When PbGeP2 (I-42d) is calculated with MS1, the strong-absorption edge at α = 10 × 10⁴ cm⁻¹ is 1.278 eV, the spectral reflectance at 589 nm is 53.60 %, the optical constant n at 589 nm is 4.623, the Im(ñ) at 589 nm is 2.870, the optical constant n at 193 nm is 0.991 and the Im(ñ) at 193 nm is 2.309.